Zn2SiO4 (amorphous), reaction Si-O + H2 → Si-H + H-O of one molecule with one Si-O bond, one 1.65 Å bond screened for low product energy, nearest neighbours 4 O for the attacked Si and 1 Si plus 2 Zn for the leaving O, whose remaining bonds lie 91° and 111° from this one by rev-vdW-DF2 on r2SCAN+rVV10 geometries (remark: barely checked against measurements; a learned potential made the glass; other bonds change too; probably about 0.2 eV too low, to judge by coupled cluster on molecules; the search is unsure in glasses with a metal; reducing the cations instead may be far more favourable) -> ΔE‡ (relative to the separated gas molecule and glass) 2.11 eV, transition-state energy above the molecule's lowest state beside the bond 1.87 eV
dimerized silicon (100)-(2×1) with one Si–H bond per dimer atom, reaction Si-H* + Ti(NMe2)4 → Si-NMe2* + TiH(NMe2)3 (ligand's swap with surface hydrogen), cell area 1.18 nm² by r2SCAN+rVV10 (remark: not checked against measurements) -> E_ads before reaction (negative = bound) -0.67 eV, E_rxn (non-interacting reactants to non-interacting products) 0.47 eV, E(adsorbed products before desorption) − E(separated reactants) -0.15 eV, ΔE for desorption of the volatile product 0.62 eV
Ni3Si (Pm-3m), S migration by the interstitial mechanism by r2SCAN+rVV10 on rescaled r2SCAN geometries (remark: not checked against measurements; the small cell strains the interstitial, raising its energy; the small cell strains the saddle, raising its energy; one hop wasn't confirmed by a DFT saddle, so a barrier may be higher) -> migration barrier for 3D diffusion without ZPE correction 0.51 eV, 3D diffusion barrier with r2SCAN zero-point correction 0.50 eV
short-circuited CoSi2/o-Hf0.5Zr0.5O2/CoSi2 heterostructure (polar Pca2_1 phase, Si-terminated electrodes, all layers (001)-oriented), 8 cation planes thick, ordered alloy, fluorite-type CoSi2 strained to fit the film, abrupt single-domain model, polarization counted from cubic fluorite, with 1/2 O added for each outermost cation at its top interface, polarized toward the top interface by TASK on r2SCAN+rVV10 geometries (remark: the same calculation in HSE06 missed its lab check; the electrode is strained by up to 5.1%) -> electron Schottky barrier height with polarization pointing away from the interface 1.80 eV, φBn at the interface where P points from the film into the electrode 1.33 eV, hole SBH at the interface on the tail side of the polarization vector 3.52 eV, φBp at the interface where P points from the film into the electrode 3.99 eV
4H-carborundum, V_Si–C_Si pair, 4H polytype, charge -2, Cs symmetry, local vibrational mode: the 3rd highest of 4 found about its light atoms, mainly a stretch of C-C, in a phonon gap by HSE06 at r2SCAN's lattice (remark: its lab check passed, but had no case like this; the ground state's spin is unsure; further local modes may be missing) -> harmonic vibrational frequency 713 cm⁻¹
O-site vacancy in 14:1 In:Si amorphous oxide (cation atomic ratio) by HSE06 (relaxed in HSE06) (remark: a learned potential made the glass; probably too shallow; leaves out levels buried in the valence band; some of its traps are shallow in r2SCAN, and may ionise in a larger cell) -> site-to-site standard deviation of the filled Kohn-Sham defect level, q = 0 0.33 eV
amorphous indium zinc oxide with an atomic In:Zn ratio of 2:1, O atom (bonded to 2 In and 2 Zn; 2.72 Å from the defect) at interstitial H (charge -1; as H on metal; nearest metals Zn at 1.9 Å, In at 2.0 Å, Zn at 2.1 Å, Zn at 2.8 Å and In at 3.3 Å) by LAK on r2SCAN geometries (remark: such values missed their lab check; a learned potential made the glass; usually not the lowest form at this charge; the sign means little, as η is near 1) -> C_Q(¹⁷O) 2.32 MHz
fluorinated ZnO(10-10) (wurtzite) with F at 11.9 per nm², O atom (bonded to Mo, and to Zn of the surface; one of 2 alike) of intact adsorbed MoO2Cl2, surface coverage 0.75 nm⁻² by r2SCAN ΔSCF on r2SCAN+rVV10 geometries (remark: not checked against measurements; the surface is metastable, as it has a lower form; partly dissociated, with a bond stretched by over 18%; at best metastable, as a reacted form is lower; a bond of the surface opens) -> O 1s core-level shift (CLS) from the line of O bound to Mo in gas-phase MoO2Cl2 -0.84 eV, ΔBE_initial(O 1s) vs. O bonded to Mo in MoO2Cl2(g) 0.69 eV, final-state term of ΔBE(O 1s) vs. gas-phase MoO2Cl2 (reference O bonded to Mo) -1.53 eV
niobium disilicide (P6222), migration of the Ga interstitial by r2SCAN -> Ga magnetic moment in the lowest-energy configuration 0 Bohr magnetons, defect relaxation volume in the ground state 20.1 Å³, shortest Ga–Si interatomic distance in the most stable configuration 2.26 Å, shortest Ga–Nb interatomic distance in the most stable configuration 2.52 Å
clean m-ZrO2(-111), surface Zr atom (bonded to 6 O, and to Cl of the adsorbate; 0.9 Å below the adsorbate-free surface's top heavy atom; one of 2 alike) beside intact adsorbed SiCl4, surface coverage 0.75 nm⁻² by r2SCAN ΔSCF on r2SCAN+rVV10 geometries (remark: its lab check passed, but had no case like this; at best metastable, as a reacted form is lower; less sure for a transition metal in a compound) -> binding energy offset of the zirconium 3d5/2 photoemission peak from the substrate's own peak 0.11 eV, initial-state contribution to the Zr 3d5/2 core-level shift relative to the substrate peak 0.08 eV, relaxation contribution to the Zr 3d5/2 chemical shift with respect to the substrate peak 0.03 eV
adatom on Fe(110), reaction Fe(CH3COO)* → Fe(CH3COO)(g) at the added Fe atom (originally bonded to 4 Fe), 1.44 nm² supercell by RPBE//r2SCAN+rVV10 (remark: not checked against measurements; a state may be metastable) -> desorption energy (E_des) of the etch product 3.52 eV
HfO2/SiO2/Si0.5Ge0.5(001) (channel strained to Si), O atom (bonded to 3 Hf at 1.95 to 2.23 Å; 0.1 Å into the amorphous SiO2 from the SiO2/HfO2 interface nearest the channel's lower face) in a stack by HSE06 ΔSCF (remark: atoms' shifts narrowly missed their lab check; one small model of the interface; the alloy is an ordered stand-in) -> O 1s core-level shift relative to the mean binding energy inside the amorphous SiO2 on the channel's top face -1.10 eV
C (Fd-3m), Ni on C's site, charge +1, spin 1/2, about C2v symmetry, nucleus: C with 3 C at 1.51 to 1.52 Å and 1 Ni at 1.78 Å, 1.78 Å from the atom with the most spin, mean of 2 alike by PBEsol on HSE06 geometries -> ¹³C isotropic hyperfine parameter a_iso -4.47 MHz, dipolar part of the ¹³C hyperfine interaction, (A∥ − A_iso)/2 -0.22 MHz, net unpaired spin inside the atomic Voronoi polyhedron 0.004 electrons
AlH2–acac bond cleavage in AlH2(acac)*, leaving AlH2* and acac*, on Pt(111), acac: acetylacetonate by RPBE//rev-vdW-DF2 (remark: the path may rise further; only an estimate, as no saddle converged; further bonds break past the saddle) -> transition-state level on the energy profile, with the gas-phase reactant as zero 1.47 eV
hydroxylated (0001) surface of hexagonal La2O3 with 10.0 OH groups per nm², O atom (in C3H8AlO2; bonded to C and Al; accepting 2 H bonds from O) of the adsorbed product of the step O-AlMe(OiPr)* + H2O → O-Al(OH)(OiPr)* + CH4 (earlier: AlMe2(OiPr) monomer binds at O-H and loses Me as CH4), surface coverage 0.83 nm⁻² by r2SCAN ΔSCF on r2SCAN+rVV10 geometries (remark: its lab check passed, but had no case like this; one of several forms of this termination; the surface is metastable, as it has a lower form; the product may have lower forms; a little less sure, as it converged slowly) -> O 1s binding energy (referenced to the vacuum level of the adsorbate-free surface, calibrated to one measured line) 535.17 eV
wurtzite aluminium nitride (P63mc), point defect Ir_Al, RTA at 300 K, q = -1, S = 3/2, n_def = 1×10²⁰ cm⁻³, without phonon–carrier scattering by PBEsol (partly with r2SCAN force constants) + T-matrix and Boltzmann transport (remark: the same calculation in r2SCAN missed its lab check on dopants that give free carriers; the defect's scattering is probably a little low; leaves out scattering by the defect's spin or reorientation) -> phonon frequency at 50% cumulative lattice thermal conductivity 6.3 THz, phonon MFP at 50% thermal conductivity accumulation 63 nm